Calculated properties

Within HSE, a vacancy of C next to interstitial H in C in Fd-3m (charge 0, spin 3/2, about C3v symmetry) (remark: a state with opposed spins is lower; not HSE06's ground state) is found to have a net spin on all the C atoms of 2.81 electrons and a net spin on all the H atoms of 0.19 electrons.
Within HSE, the (F_C–P_Si) defect complex in 4H-silicon carbide (4H host, Si-sublattice h site and C-sublattice k site, +1 charge state, spin-1/2, near-C1 symmetry) is found to have a net spin on all the C atoms of 0.21 electrons, a net spin on all the F atoms of 0.07 electrons, a net spin on all the P atoms of 0.08 electrons and a net spin on all the Si atoms of 0.63 electrons.